First-principles data

CdHg2Se2Te (Imm2, No. 44) by HSE06 -> theoretical smallest direct gap 0.28 eV, theoretical band gap in the presence of spin-orbit coupling 0.11 eV
Hf2ZrC2 (R-3m), (0001) surface by RPBE -> CO adsorption energy using the revised PBE functional of Hammer, Hansen and Nørskov -2.445 eV
Ca9Sn3O2 (P-3m1) by r2SCAN -> K_0 49 GPa
InO2Pb (R-3m, No. 166) by r2SCAN -> formation energy per atom -1.39 eV per atom
ZrNbTe4 (C2/m) by r2SCAN+D4 -> volume 29.2 Å³ per atom
Ga2PSb (I-42d, No. 122) by r2SCAN -> volume 24.1 Å³ per atom
Zn2SnGeN4 (Pmn21) by PET-OMat, on slabs that it relaxed and DFT didn't -> area-weighted surface energy ⟨γ⟩ from the Wulff construction (MLIP-relaxed slabs, no DFT relaxation) 1.31 J m-2, Wulff area fraction of the predominant crystal form, from slabs optimized solely with a machine-learned interatomic potential 34 %, flatness of the Wulff construction from ML-relaxed slabs without DFT relaxation 1.58, elongation of the equilibrium crystal shape from slabs relaxed only with a machine-learning interatomic potential 1.09, Wulff shape sphericity from slabs relaxed only with a machine-learned potential 0.88
Se3SiTl2 (P-1, No. 2) by HSE06 -> theoretical band gap E_g 2.05 eV; vs experimental value: Se3SiTl2 (phase not stated): band gap = 2.1 eV